Calculated properties

Task: estimate the HSE06 hybrid DFT result for the (10-10) surface of YbZnSn [P63mc] (4.0 Å film) (remark: doubtful: it includes the strain energy of another functional's geometry).
Answer: surface energy per unit area 1.0 J/m^2

Task: estimate the PBEsol+SOC result for the $\mathrm{Cu_{Zn}}$ defect (next to 4 S) in CdZnSSe [P-4m2] (1-in-8 replacement) (remark: doubtful: the moment doesn't fit the electron count, so bands are partly filled on this k-mesh).
Answer: net spin magnetisation per cell 0.850 Bohr magnetons, maximum local spin moment 0.278 Bohr magnetons and largest single-atom μ$_{orb}$ (magnitude) 0.065 Bohr magnetons

Task: estimate the MS1 result for NbOsSb [F-43m].
Answer: calculated widest band gap in the vicinity of the Fermi level 0.412 eV and calculated ε(lowest unoccupied) − ε(highest occupied) 0.412 eV

Q: What does rVV10 give for VSe2 [R3m]?
A: The magnetic moment per atom is 0.3 μB/atom.

Task: estimate the HSE06 hybrid DFT result for ordered Cd$_{0.375}$Zn$_{0.625}$Se [Pmm2].
Answer: calculated widest band gap in the vicinity of the Fermi level 1.913 eV and calculated ε(lowest unoccupied) − ε(highest occupied) 1.913 eV

Task: estimate the r2SCAN+D3(BJ)-ATM result for a double perovskite Ba$_2$CdTeO$_6$(110) slab (11.8 Å thin film).
Answer: CBM depth below vacuum 4.4 eV

Q: What does HSE06 hybrid DFT give for the (100) surface of Hf2WSi2 [P4/mbm] (6.6 Å film) (remark: doubtful: it includes the strain energy of another functional's geometry)?
A: The surface energy per unit area is 2.9 J/m^2.

Task: estimate the r2SCAN meta-GGA result for the $\mathrm{Bi_{As}}$ defect (next to 4 Ga) in In$_2$Ga$_2$BAs$_5$ [I-4m2] (1-in-25 replacement).
Answer: substitution energy E$_{sub}$ 1.4 eV

Q: What does GGA-PBEsol give for Fe substituting for Al (site 4 of 4) in Ta2NbAl9 [I4/mmm] (1 in 36)?
A: The density of states within about 0.4 eV of the Fermi energy is 0.259 states/eV per atom, the spin polarization ratio near the Fermi energy is -14.81 %, the net spin magnetisation per cell is 3.459 Bohr magnetons and the maximum local spin moment is 2.744 Bohr magnetons.

Q: What does HSE06 hybrid DFT give for the $\mathrm{Lu_{Sr}}$ defect (8-fold site) in SrHfO$_3$ [Cmcm] (1-in-8 replacement)?
A: The calculated widest band gap in the vicinity of the Fermi level is 5.562 eV and the calculated ε(lowest unoccupied) − ε(highest occupied) is 0.000 eV.
As measured, undoped SrHfO3 (cubic perovskite, Pm-3m) has a band gap of 6.1 eV.

Q: What does HSE06 hybrid DFT give for a LaFeSi$_3$(100) slab [I4mm] (6.2 Å thin film) (remark: doubtful: the cells may be in different spin or electronic states, so their differences needn't come from the stated change)?
A: The work function is 3.8 eV.

Task: estimate the r2SCAN meta-GGA result for Zn substituting for Ni in WNiAl2 [Fm-3m] (1 in 8).
Answer: substitution energy E$_{sub}$ 1.0 eV

Task: estimate the optB86b-vdW result for the neutral $\mathrm{Va_{Sr}}$ defect (site 2 of 2) in Sr$_3$Al$_2$MoO$_9$ [P-3m1] (45-atom supercell).
Answer: net spin magnetisation per cell 1.996 Bohr magnetons and maximum local spin moment 0.254 Bohr magnetons

Q: What does HSE06 hybrid DFT give for the $\mathrm{Si_{In}}$ defect (4-fold site) in MgSnIn$_4$S$_8$ [R3m] (1-in-8 replacement)?
A: The density of states within about 0.4 eV of the Fermi energy is 0.091 states/eV per atom.

Task: estimate the vdW-DF3-opt1 result for a VNiGa$_2$(110) slab [P4/mmm] (7.7 Å thin film).
Answer: density of states within about 0.2 eV of the Fermi energy 0.713 states/eV per atom

Q: What does HSE06 hybrid DFT give for a KAgF$_5$(100) slab [C2/m] (4.2 Å thin film) (remark: doubtful: it includes the strain energy of another functional's geometry)?
A: The surface energy per unit area is 0.1 J/m^2.